r2SCAN+rVV10 predicts that an individual P atom on the (110) surface of Nb has a distance to the nearest Nb atom (at the easiest hop's saddle) of 2.39 Å, a height above the clean surface's outermost atom (at the easiest hop's saddle) of 1.74 Å, a Bader charge (at the easiest hop's saddle) of -1.06 e and a magnitude of its Hirshfeld spin moment (at the easiest hop's saddle) of 0.00 μB.